First-principles data

## NdFeSi (P4/nmm, tetragonal), biaxially strained by -1.5% in the (001) plane
GGA-PBE results
computed Eg: 0.0 eV